With PBEsol, we obtain for In$_{3}$Al$_{2}$P$_{5}$ [#12] a frequency of the lowest Γ-point optical mode (negative values denote imaginary frequencies) of 66.60 cm-1.

Calculations on LuCuCoP$_{2}$ [#119] with PBEsol yield a frequency of the lowest Γ-point optical mode (negative values denote imaginary frequencies) of 128.3 cm-1.

Calculations on ScAlO3 [P21/m] with MACE-MPA-0 (machine-learned potential) yield a frequency of the lowest Γ-point optical mode (negative values denote imaginary frequencies) of 119.2 cm-1.

Calculations on Cs$_{5}$CuSb$_{2}$ [#166] with MACE-MPA-0+D3(BJ) (machine-learned potential) yield a frequency of the lowest Γ-point optical mode (negative values denote imaginary frequencies) of 26.02 cm-1.

With PET-OMAD-S (machine-learned potential), we obtain for Mg$_{2}$ZrTi [#99] a frequency of the lowest Γ-point optical mode (negative values denote imaginary frequencies) of 120.6 cm-1.

With PBEsol, we obtain for MgCd$_{2}$Hg$_{2}$Se$_{5}$ [#119] a frequency of the lowest Γ-point optical mode (negative values denote imaginary frequencies) of 20.89 cm-1.

With PET-OMAD-S (machine-learned potential), we obtain for SrGe$_{2}$ (strontium digermanide) [#166] a frequency of the lowest Γ-point optical mode (negative values denote imaginary frequencies) of 73.47 cm-1.

Calculations on NiAuSn3 [P21/c] with SevenNet-0 (machine-learned potential) yield a frequency of the lowest Γ-point optical mode (negative values denote imaginary frequencies) of 26.53 cm-1.

Calculations on Fe5As [Cmmm] with r2SCAN (remark: doubtful: it relaxed to a cell whose proportions differ from the given one's by over 8%) yield a frequency of the lowest Γ-point optical mode (negative values denote imaginary frequencies) of 97.01 cm-1.

Calculations on BaMgPt$_{2}$Al [#119] with PBEsol yield a frequency of the lowest Γ-point optical mode (negative values denote imaginary frequencies) of 84.29 cm-1.

Calculations on Ca$_{2}$Pd$_{6}$Ge$_{3}$ [#189] with PBEsol yield a frequency of the lowest Γ-point optical mode (negative values denote imaginary frequencies) of 84.68 cm-1.

Calculations on Ti$_{2}$WSi$_{2}$ [#127] with PBEsol yield a frequency of the lowest Γ-point optical mode (negative values denote imaginary frequencies) of 92.05 cm-1.

With PET-OMAD-S (machine-learned potential), we obtain for WRh$_{2}$ [#62] a frequency of the lowest Γ-point optical mode (negative values denote imaginary frequencies) of 99.79 cm-1.

Calculations on Ni3CuSn3 [Cm] with MACE-MPA-0 (machine-learned potential) yield a frequency of the lowest Γ-point optical mode (negative values denote imaginary frequencies) of 58.30 cm-1.

Calculations on CuZrP2 [P4/nmm] with PET-OMAD-S (machine-learned potential) yield a frequency of the lowest Γ-point optical mode (negative values denote imaginary frequencies) of 98.76 cm-1.

With PET-OMat-S (machine-learned potential), we obtain for CoAuSn6 [R-3] a frequency of the lowest Γ-point optical mode (negative values denote imaginary frequencies) of 36.87 cm-1.

Calculations on Ta$_{5}$Mo$_{4}$Pt [#123] with EAM (force field) yield a frequency of the lowest Γ-point optical mode (negative values denote imaginary frequencies) of 49.64 cm-1.

With PBEsol, we obtain for In$_{2}$MnTeO$_{8}$ [#65] a frequency of the lowest Γ-point optical mode (negative values denote imaginary frequencies) of 74.92 cm-1.

With PBEsol, we obtain for ScPtAl [#62] a frequency of the lowest Γ-point optical mode (negative values denote imaginary frequencies) of 51.88 cm-1.

With PET-MAD-S 1.6+D3(BJ) (machine-learned potential), we obtain for ThIrBi [#216] a frequency of the lowest Γ-point optical mode (negative values denote imaginary frequencies) of 107.3 cm-1.

With PBEsol, we obtain for Ta$_{2}$Nb$_{2}$CN [#156] a frequency of the lowest Γ-point optical mode (negative values denote imaginary frequencies) of 73.70 cm-1.

With PBEsol, we obtain for FeCo$_{3}$Ni$_{3}$ [#176] a frequency of the lowest Γ-point optical mode (negative values denote imaginary frequencies) of 169.6 cm-1.

With PET-OMat-S+D3(BJ) (machine-learned potential), we obtain for RhAsP [#4] a frequency of the lowest Γ-point optical mode (negative values denote imaginary frequencies) of 108.3 cm-1.

Calculations on PtNi$_{2}$Cu$_{3}$ [#8] with MACE-MPA-0 (machine-learned potential) yield a frequency of the lowest Γ-point optical mode (negative values denote imaginary frequencies) of 97.15 cm-1.

Calculations on BaAu$_{2}$SiSe$_{4}$ [#23] with PET-OMAD-S (machine-learned potential) yield a frequency of the lowest Γ-point optical mode (negative values denote imaginary frequencies) of 26.16 cm-1.

With PBEsol, we obtain for Sc2FeC2 [C2/m] a frequency of the lowest Γ-point optical mode (negative values denote imaginary frequencies) of 147.7 cm-1.

With SevenNet-l3i5 (machine-learned potential), we obtain for Ti$_{3}$Co$_{2}$Cu$_{3}$ [#189] (remark: doubtful: it relaxed to a cell whose proportions differ from the given one's by over 8%) a frequency of the lowest Γ-point optical mode (negative values denote imaginary frequencies) of 96.19 cm-1.

Calculations on RuNi2Cu [R3m] with PBEsol yield a frequency of the lowest Γ-point optical mode (negative values denote imaginary frequencies) of 94.90 cm-1.

With PBEsol, we obtain for Ca3PdCu [P21/m] a frequency of the lowest Γ-point optical mode (negative values denote imaginary frequencies) of 60.04 cm-1.

Calculations on SrPO3F [P21/c] with PBEsol yield a frequency of the lowest Γ-point optical mode (negative values denote imaginary frequencies) of 76.72 cm-1.

With PBEsol, we obtain for Au$_{4}$Ag$_{3}$In$_{2}$ [#12] a frequency of the lowest Γ-point optical mode (negative values denote imaginary frequencies) of 43.39 cm-1.

With PBEsol, we obtain for Y$_{5}$PdCu$_{4}$ [#123] a frequency of the lowest Γ-point optical mode (negative values denote imaginary frequencies) of 44.70 cm-1.